Calculated properties

At the scalar-relativistic CCSD(T) level, an isolated system of one neutral niobium atom and one neutral iridium atom (lowest electronic state found, relative to the separate atoms) (remark: not checked against measurements; lacks spin-orbit coupling, which matters here) shows an interaction energy (1.1 Å apart) of 137.5 eV, an interaction energy (1.2 Å apart) of 81.90 eV, an interaction energy (1.3 Å apart) of 47.53 eV, an interaction energy (1.4 Å apart) of 25.87 eV, an interaction energy (1.5 Å apart) of 12.49 eV and an interaction energy (1.6 Å apart) of 4.312 eV.

According to scalar-relativistic CCSD(T), an isolated system of one neutral vanadium atom and one neutral cadmium atom (lowest electronic state found, relative to the separate atoms) (remark: not checked against measurements) has an interaction energy (0.7 Å apart) of 577.9 eV, an interaction energy (0.8 Å apart) of 344.0 eV, an interaction energy (0.9 Å apart) of 215.4 eV, an interaction energy (1 Å apart) of 139.7 eV, an interaction energy (1.1 Å apart) of 92.69 eV and an interaction energy (1.2 Å apart) of 62.64 eV.

According to scalar-relativistic CCSD(T), an isolated system of one neutral lithium atom and one neutral bismuth atom (lowest electronic state found, relative to the separate atoms) (remark: not checked against measurements) has an interaction energy (0.4 Å apart) of 813.3 eV, an interaction energy (0.45 Å apart) of 591.8 eV, an interaction energy (0.5 Å apart) of 442.0 eV and an interaction energy (0.6 Å apart) of 262.9 eV.

At the scalar-relativistic r2SCAN level, an isolated system of one neutral carbon atom and one neutral iron atom (lowest electronic state found, relative to the separate atoms) (remark: not checked against measurements) shows an interaction energy (0.8 Å apart) of 49.33 eV, an interaction energy (0.9 Å apart) of 25.45 eV, an interaction energy (1 Å apart) of 12.12 eV, an interaction energy (1.1 Å apart) of 4.455 eV, an interaction energy (1.2 Å apart) of -0.014 eV and an interaction energy (1.3 Å apart) of -2.510 eV.

According to scalar-relativistic MP2, an isolated system of one neutral magnesium atom and one neutral gallium atom (lowest electronic state found, relative to the separate atoms) (remark: not checked against measurements) has an interaction energy (0.2 Å apart) of 7114.7 eV, an interaction energy (0.25 Å apart) of 4520.9 eV, an interaction energy (0.3 Å apart) of 2957.6 eV, an interaction energy (0.35 Å apart) of 2005.2 eV, an interaction energy (0.4 Å apart) of 1401.3 eV and an interaction energy (0.45 Å apart) of 1006.6 eV.

At the scalar-relativistic CCSD(T) level, an isolated system of one neutral potassium atom and one neutral molybdenum atom (lowest electronic state found, relative to the separate atoms) (remark: not checked against measurements) shows an interaction energy (0.8 Å apart) of 316.3 eV, an interaction energy (0.9 Å apart) of 195.6 eV, an interaction energy (1 Å apart) of 125.7 eV, an interaction energy (1.1 Å apart) of 83.37 eV, an interaction energy (1.2 Å apart) of 55.86 eV and an interaction energy (1.3 Å apart) of 38.05 eV.

At the scalar-relativistic MP2 level, an isolated pair of neutral B and Al atoms (lowest electronic state found, relative to the separate atoms) (remark: not checked against measurements) shows an interaction energy (0.7 Å apart) of 75.75 eV, an interaction energy (0.8 Å apart) of 49.87 eV, an interaction energy (0.9 Å apart) of 34.44 eV, an interaction energy (1 Å apart) of 24.30 eV, an interaction energy (1.1 Å apart) of 16.87 eV and an interaction energy (1.2 Å apart) of 11.37 eV.

At the scalar-relativistic Hartree-Fock level, an isolated system of one neutral boron atom and one neutral krypton atom (lowest electronic state found, relative to the separate atoms) (remark: not checked against measurements) shows an interaction energy (2.6 Å apart) of 0.438 eV, an interaction energy (2.8 Å apart) of 0.258 eV and an interaction energy (3 Å apart) of 0.149 eV.

According to scalar-relativistic r2SCAN, an isolated system of one neutral argon atom and one neutral lanthanum atom (lowest electronic state found, relative to the separate atoms) (remark: not checked against measurements; r2SCAN's free La atom has a configuration that isn't the lowest in CCSD(T)) has an interaction energy (1 Å apart) of 178.4 eV, an interaction energy (1.1 Å apart) of 122.4 eV, an interaction energy (1.2 Å apart) of 84.35 eV, an interaction energy (1.3 Å apart) of 58.88 eV, an interaction energy (1.4 Å apart) of 41.49 eV and an interaction energy (1.5 Å apart) of 29.52 eV.

At the scalar-relativistic PBE0 level, an isolated pair of neutral Br and Ag atoms (lowest electronic state found, relative to the separate atoms) (remark: not checked against measurements) shows an interaction energy (0.7 Å apart) of 798.8 eV, an interaction energy (0.8 Å apart) of 491.7 eV, an interaction energy (0.9 Å apart) of 300.3 eV, an interaction energy (1 Å apart) of 183.3 eV, an interaction energy (1.1 Å apart) of 113.3 eV and an interaction energy (1.2 Å apart) of 70.99 eV.

At the scalar-relativistic Hartree-Fock level, an isolated system of one neutral sodium atom and one neutral nickel atom (lowest electronic state found, relative to the separate atoms) (remark: not checked against measurements) shows an interaction energy (0.15 Å apart) of 10419.7 eV, an interaction energy (0.2 Å apart) of 5932.8 eV, an interaction energy (0.25 Å apart) of 3755.6 eV, an interaction energy (0.3 Å apart) of 2514.3 eV, an interaction energy (0.35 Å apart) of 1686.0 eV and an interaction energy (0.4 Å apart) of 1161.5 eV.

According to scalar-relativistic CCSD(T), an isolated system of one neutral argon atom and one neutral cobalt atom (lowest electronic state found, relative to the separate atoms) (remark: not checked against measurements) has an interaction energy (2.8 Å apart) of 0.317 eV.